Simulation summary

| compound | space group | system | method | remark | bond length r(S–Ga) in the defect centre [Å] |
|---|---|---|---|---|---|
| InGaZnO4 | P2/m | S on O's site, Ga and Zn ordered in rows, charge 0, Cs symmetry | HSE06 at r2SCAN's lattice | the structure may be metastable in r2SCAN | 2.227 |